Simulation summary

ωB97X-D3(BJ) predicts that the reactant-side complex on the gas-phase abstraction pathway from Ta(CH₃O)₅ + H to Ta(CH₃O)₄(HCHO) + H₂ (doublet) has a r(C–H) of the scissile bond of 1.10 angstrom, a MBO(C–H) for the bond broken during the reaction of 0.97, a H–H distance (bond formed in the reaction) of 3.49 angstrom and a H–H Mayer bond order (bond formed in the reaction) of 0.00.

ωB97X-D3(BJ) predicts that the transition state of the gas-phase abstraction Rh(EtCp)(cod) + CH3 → Rh(cyclo[C(CH2CH2)CHCHCHCH])(cod) + CH4 (doublet path; cod: 1,5-cyclooctadiene) has a d(C–H) of the breaking bond of 1.32 angstrom, an order of the breaking carbon-hydrogen bond from Mayer analysis of 0.53, a r_C–H (forming bond) of 1.37 angstrom and a Mayer bond order of the forming C-H bond of 0.54.

ωB97X-D3(BJ) predicts that the transition state of the gas-phase abstraction In(CH3)3 + CF3 → In(CH2)(CH3)2 + CHF3 (doublet path) has a d(C–H) of the breaking bond of 1.29 angstrom, an order of the breaking carbon-hydrogen bond from Mayer analysis of 0.60, a r_C–H (forming bond) of 1.42 angstrom and a Mayer bond order of the forming C-H bond of 0.42.

ωB97X-D3(BJ) predicts that the gas-phase oxidative addition Ru(CH3)Cp(CO) + CH4 → RuH(CH3)2Cp(CO) (remark: a species has a lower, rearranged form; the path may end in a higher isomer of the product) has a separation in the product of the carbon and hydrogen atoms whose bond was cleaved of 3.33 angstrom, a residual C···H Mayer bond order in the product after cleavage of that bond of 0.00, a product Ru-C bond length (bond formed by the reaction) of 2.14 angstrom, a Mayer's bond order for the new ruthenium-carbon bond in the reaction product of 0.87, a product Ru-H bond length (bond formed by the reaction) of 1.57 angstrom and a Mayer's bond order for the new ruthenium-hydrogen bond in the reaction product of 0.75.

ωB97X-D3(BJ) predicts that the transition state of the gas-phase abstraction Mo(PhMe)2 + OH → Mo(cyclo[C(CH2)CHCHCHCHCH])(PhMe) + H2O (doublet path) has a d(C–H) of the breaking bond of 1.27 angstrom, an order of the breaking carbon-hydrogen bond from Mayer analysis of 0.63, a r_O–H (forming bond) of 1.39 angstrom and a Mayer bond order of the forming O-H bond of 0.38.

ωB97X-D3(BJ) gives the reactant complex of the gas-phase abstraction Ir(EtCp)(CO)2 + NH2 → Ir(cyclo[C(CHCH3)CHCHCHCH])(CO)2 + NH3 (doublet) a r(C–H) of the scissile bond of 1.10 angstrom, a MBO(C–H) for the bond broken during the reaction of 0.93, a nitrogen–hydrogen distance for the bond that the reaction forms of 2.68 angstrom and a Mayer bond index of the N-H bond that the reaction creates of 0.00.

ωB97X-D3(BJ) gives the complex between the products Al(C₂H₄)(C₂H₅)₂ and OH of the gas-phase Al(C₂H₅)₃ + O abstraction reaction (triplet) a r(C–H) of the scissile bond of 3.98 angstrom, a MBO(C–H) for the bond broken during the reaction of 0.00, an oxygen–hydrogen distance for the bond that the reaction forms of 0.96 angstrom and a Mayer bond index of the O-H bond that the reaction creates of 0.94.

ωB97X-D3(BJ) gives the transition state of the gas-phase abstraction Co(tmeda)Cl2 + NH2 → Co(CH3N(CH3)CH2CHN(CH3)CH3)Cl2 + NH3 (triplet path; tmeda: tetramethylethylenediamine) (remark: spin-contaminated) a d(C–H) of the breaking bond of 1.19 angstrom, an order of the breaking carbon-hydrogen bond from Mayer analysis of 0.72, a r_N–H (forming bond) of 1.61 angstrom and a Mayer bond order of the forming N-H bond of 0.26.